Within r2SCAN + T-matrix and Boltzmann transport, Ti incorporated on the C sublattice in 4H-silicon carbide (4H, h-site C, charge +1, 1 unpaired electron, Ti relaxed away from the site like an interstitial beside a vacancy, defect density 1e20 cm⁻³, without free-carrier scattering, at 300 K in the relaxation-time approximation) (remark: this method missed its lab check on dopants that give free carriers; the defect's scattering is probably a little low; leaves out scattering by the defect's spin or reorientation) is found to have a phonon frequency f_50 at 50% of the accumulated κph of 2.4 THz and a phonon mean free path at 50% cumulative thermal conductivity of 2200 nm.